Computed values

When CoGa4Ir3 in Im-3m, no. 229 is calculated with r²SCAN, the formation enthalpy is -0.39 eV per atom. Measurements on O2Si (amorphous) find an electron mass of 0.5 m_e (film, tunnelling effective mass, thermally grown thin oxide, Fowler-Nordheim tunnelling). When keatite (O2Si) (uniaxially strained by -4.5% along [110]) is calculated with r²SCAN, the me* is 0.53 m₀. When Ta5W4Mo in P4/mmm (-3% uniaxial strain along [110]) is calculated with r²SCAN, the V/N is 16.6 Å³/atom. We ran HSE on MgSe5Zn4 in I4/mmm, no. 139 (remark: doubtful: it includes the strain energy of another functional's geometry) and found that its formation enthalpy is -0.71 eV per atom.